{"compound": "α-cristobalite SiO2(101) with 4.9 single silanols per nm²", "system": "reaction O-Sn(NMe2)3* + O3 → O-Sn(NMe2)2(NMeCH2-OOOH)* (oxidant's insertion; following O-H* + Sn(NMe2)4 → O-Sn(NMe2)3* + HNMe2; the grafted Sn is bonded to one O of the surface), 1.63 nm² cell", "method": "r2SCAN+rVV10", "ΔE_ZPE of the TS with respect to the separated reactants [eV]": -0.09, "zero-point vibrational contribution to the energy of reaction, with the separated reactants as the zero of energy and the product as the final state [eV]": 0.14}